[harmonic transition-state theory on rev-vdW-DF2] the reaction RhCl(CO)2* + O* → RhCl(CO)* + CO2* on Rh(111) (remark: this method missed its lab check on barriers; the saddle is only one stage's, and another may be higher; a lower path, on which other bonds change too, may exist; DFT didn't follow the whole path): common logarithm of the rate constant of the forward reaction in s⁻¹ per site, at 200 °C and unit coverages = -4.0, common logarithm of the rate constant of the forward reaction in s⁻¹ per site, at 300 °C and unit coverages = -0.9, common logarithm of the rate constant of the forward reaction in s⁻¹ per site, at 400 °C and unit coverages = 1.3, log10(k_rev/s⁻¹) at 300 °C, per site at unit coverages = 2.1